r²SCAN predicts that the (1 1 0) face of Ti4VGa5 in P4/mmm, No. 123 (d_slab = 7.7 Å) has a specific surface energy of 1.59 J/m².

r²SCAN gives the (0 0 1) face of KNaZnO2 in C2/c, No. 15 (d_slab = 4.4 Å) an electron affinity (EA) of 1.55 eV.

r²SCAN predicts that InAl2N3 in Cc, No. 9 has a theoretical band-gap energy of 2.48 eV.

HSE predicts that a film, in (110) orientation, of HfPtPb (thickness ≈ 11 Å) has a theoretical band-gap energy of 0.00 eV.

r²SCAN predicts that a (110) film of YAu2In (about 7 Å thick, with Cu for the outermost Au) has a WF of 3.71 eV.

r²SCAN predicts that Ag substituting for Cd (site 1 of 2) in MgCdTe2 in P1 (1 in 8) has a theoretical largest gap near EF of 1.942 eV and a theoretical energy separation between the highest filled and lowest empty states of 0.000 eV.

HSE predicts that Fe9Se8 in Fm-3m (remark: doubtful) has a largest atomic spin magnetic moment of 3.286 μB.

r²SCAN predicts that Nb substituting for Zn in spinel ZnGa2O4 in Fd-3m (1 in 4) has a lattice parameter along the a axis of 8.441 Å, an average distance from the dopant site to its 4 nearest neighbors of 2.046 Å and an atomic volume change ΔΩ/Ω0 of 4.130 %.

r²SCAN predicts that neutral antisite Sb on the Pd sublattice (Sb_Pd) in Pd3SbO8 in R-3m, No. 166 (24-atom cell, chemical potentials of the pure elements) has a defect formation enthalpy ΔHf of -2.65 eV.

SevenNet-l3i5 (machine-learned potential) gives In3SnBi in P21/m, No. 11 a bulk modulus B0 of 32 GPa.

optPBE-vdW gives IrSn in P-3m1, No. 164 an electronic density of states near the Fermi level (within about 0.4 eV) of 0.432 states/eV per atom.

r²SCAN predicts that Ag3In2Sn2 in C2/m, No. 12 has a lattice parameter along the a axis of 13.74 Å, a b-axis lattice constant of 4.813 Å, a unit-cell edge length c of 5.211 Å, a density of 8.084 g/cm^3, a nearest-neighbor distance averaged over all atoms of 2.884 Å and a lattice angle β of the conventional cell of 109.5 degrees.

r²SCAN gives Mo substituting for Zr (8-fold site) in Zr3GeO8 in I-42m (1 in 6) a lattice parameter along the a axis of 5.009 Å, a unit-cell edge length c of 10.37 Å, an average distance from the dopant site to its 8 nearest neighbors of 2.176 Å and an atomic volume change ΔΩ/Ω0 of -1.621 %.

r²SCAN gives the (0 0 1) face of SrGeN2 in P21/c, No. 14 (d_slab = 7.9 Å) an electron affinity (EA) of 1.69 eV.

DFT-LDA predicts that substitutional W on the Cr site (W_Cr) (12-fold site) in Cr23C6 in Fm-3m, No. 225 (substitution level 1/23) has an electronic density of states near the Fermi level (within about 0.4 eV) of 0.873 states/eV per atom.

r²SCAN predicts that the (1 1 0) face of Sc2IrCo in Fm-3m, No. 225 (d_slab = 4.4 Å) has a specific surface energy of 1.87 J/m².